HfCu2Te3 in P-1, No. 2, Ag-on-Cu substitution (Ag_{Cu}) (next to 1 Cu, 2 Hf and 4 Te), substitution level 1/8 by HSE06 hybrid DFT → theoretical widest gap near the Fermi level 0.654 eV, theoretical gap between filled and empty levels 0.654 eV
zinc-blende InP in F-43m, Au substituting for In, 1 in 16 by HSE06 hybrid DFT → theoretical widest gap near the Fermi level 0.926 eV, theoretical gap between filled and empty levels 0.000 eV; vs observed: undoped InP (F-43m): band gap 1.42 eV